Simulation summary

When monolayer HfS2 on a polar monolayer of α-In2Se3-type Ga2S3 (1×1 on 1×1 cells, the polar layer strained to fit, the polar layer's dipole towards HfS2, which lies on its fourfold side) is calculated with HSE06 on r²SCAN+rVV10 geometries (remark: not checked against measurements), the calculated electronic band gap is 0.99 eV.
We ran RPBE//rev-vdW-DF2 on SiF2I adsorbed on Si-terminated C49-TiSi2(021) (axes a < c < b) (remark: the same calculation in rev-vdW-DF2 missed its lab check; a pose with a barely broken bond is lower; some starts fell apart, so it may be short-lived) and found that its formation energy relative to HF(g), SiH4(g), HI(g) and H2(g) is -3.04 eV.
We ran r²SCAN-D4//ωB97X-D3(BJ) on the gas-phase ion-pair formation e⁻ + TaF2 → TaF⁺ + F⁻ + e⁻ (remark: not checked against measurements; a ground state's spin is unsure) and found that its thermodynamic threshold energy at 0 K is 11.00 eV.
When the gas-phase dissociative electron attachment e⁻ + GeCl3(OtBu) → GeCl2(OtBu) + Cl⁻ is calculated with ωB97M-V//ωB97X-D3(BJ) (remark: not checked against measurements), the thermodynamic threshold energy at 0 K is 0.28 eV.
We ran ωB97M-V//ωB97X-D3(BJ) on the gas-phase dissociation Nb(NtBu)(NEt2)2⁺ (rearranged) → Nb(NEt2)2⁺ (rearranged) + NtBu (remark: not checked against measurements) and found that its 0 K dissociation energy is 5.24 eV.
When the gas-phase dissociative ionization e⁻ + SnH3(NHtBu) → SnH3 + NHtBu⁺ (rearranged) + 2 e⁻ is calculated with B2GP-PLYP-D3(BJ)//ωB97X-D3(BJ) (remark: not checked against measurements), the thermodynamic threshold energy at 0 K is 7.84 eV.
We ran detailed balance with unit sticking on rev-vdW-DF2 on the AlI3/Cu(111) adsorption system (remark: this method missed its lab check on binding energies) and found that its lg(k_des/s⁻¹) at T = 200 °C is -7.8, its lg(k_des/s⁻¹) at T = 300 °C is -3.6 and its lg(k_des/s⁻¹) at T = 400 °C is -0.6.
We ran r2SCAN on diffusion of fluorine along the Σ3 (111)[1-10] symmetrical tilt grain boundary in body-centered cubic tungsten (remark: this method missed its lab check) and found that its activation enthalpy of diffusion in the [1-10] direction, including any defect formation enthalpy is 0.55 eV, its activation enthalpy of diffusion in the [11-2] direction, including any defect formation enthalpy is 0.55 eV, its activation energy in the easiest direction minus the bulk value is -0.41 eV and its segregation-corrected activation energy difference, Qgb + E_seg − Q_bulk (easiest direction) is -3.46 eV.
We ran HSE06 on r²SCAN geometries on an interstitial Mo solute atom in organically modified silicate glass (SiCOH) with two methyl groups to every three Si (for q = 0, averaged over cells with only the lowest-energy site of each counted) (remark: not checked against measurements; the glass is a bond-switching model) and found that its insertion energy relative to an isolated Mo atom is -0.57 eV.
When the reaction CH3C* → CH3* + C* on Si-terminated HfSi(210) (axes b < c < a) is calculated with harmonic transition-state theory on rev-vdW-DF2 (remark: this method missed its lab check on barriers), the log10(kf/s⁻¹) at 200 °C is -7.2, the log10(kf/s⁻¹) at 300 °C is -3.6 and the log10(kf/s⁻¹) at 400 °C is -1.0.
When a Zn atom (bonded to 5 O; 3.22 Å from the defect) at an O vacancy (charge +2; the missing O was bonded to 1 In, 1 Ga and 1 Zn; nearest metals Ga at 2.2 Å, In at 2.3 Å, Zn at 2.3 Å, Zn at 2.7 Å and Zn at 3.2 Å) in amorphous InGaZnO4 cooled from the melt at 3 K/ps is calculated with HSE06 on r²SCAN geometries (remark: such values missed their lab check; a learned potential made the glass), the ⁶⁷Zn C_Q is -11.5 MHz.
When an O atom (bonded to 3 Ga; 3.14 Å from the defect) at an O vacancy holding one H (charge -1; as H on metal; the missing O was bonded to 3 Ga; nearest metals Ga at 1.7 Å, Ga at 1.9 Å, Ga at 2.3 Å, Ga at 3.4 Å and Ga at 3.6 Å) in amorphous Ga2O3 is calculated with HSE06 on r²SCAN geometries (remark: such values missed their lab check; a learned potential made the glass; metals trap two of the electrons, and in HSE06 such forms are almost never as stable as charge +1), the C_Q(¹⁷O) is 6.00 MHz.
When the etch step (*O)3SiF + H2O(g) + H2O(g) → (*O)2SiF(OH) + *OH + H2O(g) (H2O breaking the Si-O back bond, with a second H2O as the proton's relay) on OH-terminated SiO2(101) (α-cristobalite, single silanols, 4.9 OH nm⁻²) (lateral cell size: 1.63 nm²) is calculated with HSE06-D3(BJ)//r²SCAN+rVV10, the calculated energy gap Eg of the thin slab with its surface states prior to the reaction is 7.75 eV, the E_HOMO − E_vac of the slab before reaction is -9.15 eV, the LUMO level of the slab before the etch step (E_vac = 0) is -1.40 eV, the calculated transition-state bandgap of the thin slab with surface states is 7.37 eV, the calculated electronic gap of the thin product slab (surface states included, no gas-phase products present) is 7.64 eV and the highest occupied energy level of the slab relative to vacuum after the reaction step and removal of any gaseous product is -9.01 eV.
We ran harmonic transition-state theory on RPBE//rev-vdW-DF2 on the reaction MoO(OH)Cl2* → MoO2Cl2* + H* on Si-terminated tetragonal MoSi2(112) and found that its log10(kf/s⁻¹) at 200 °C is 0.3, its log10(kf/s⁻¹) at 300 °C is 2.6, its log10(kf/s⁻¹) at 400 °C is 4.2 and its log10(k_rev/s⁻¹) at 300 °C, per site at unit coverages is -1.1.
When gaseous Zn4(OCH2tBu)4(Et)4 in the saturated vapor over solid Zn4(OCH2tBu)4(Et)4 (molecular crystal, space group P42/n, 2 formula units per primitive cell) is calculated with rev-vdW-DF2 (remark: this method missed its lab check on differences between like compounds; melting and decomposition are ignored; this method overstates metal-organics' vapor pressures, on average over tenfold; a very soft mode may overstate the entropy and pressure; this functional's sublimation energies depend on the pseudopotentials), the mole fraction in the saturated vapor at a total pressure of 1 Torr is 0.0069.
We ran r2SCAN on an In atom (with a share of the trapped electrons; neighbours O at 2.16, 2.17, 2.18, 2.23 and 2.33 Å; nearest metal In at 3.15 Å; 2.03 Å from the defect) at an O vacancy (charge 0; the missing O was bonded to 3 In; nearest metals In at 1.9 Å, In at 2.0 Å, In at 2.3 Å, In at 3.5 Å and In at 3.8 Å) in amorphous indium gallium zinc oxide with an atomic ratio of In:Ga:Zn = 10:1:1 (remark: a learned potential made the glass; it may ionize in a larger cell) and found that its excess s-electron population in the atomic sphere over that of the same atom in the absence of the defect is 0.04.